Computed values

With HSE06@PBE, we obtain for pyrite-type MgTe2 (+1.5% biaxial strain in the (111) plane) a computed electronic band gap of 1.7 eV. Calculations on Ti4VCN4 in No. 160 (+0.5% uniaxial strain along [0001]) with PBE yield a strain averaged over the two transverse directions of -0.122 %. With AM05, we obtain for HfTi5N6 in No. 187 (on the lattice of HfZr5N6) a DOS within ~0.4 eV of E_F of 0.482 states/eV per atom. With PBE+D3, we obtain for ordered Sn0.1Ge0.9 in No. 44 a lowest optical phonon frequency at Γ (imaginary shown as negative) of 53.12 cm⁻¹.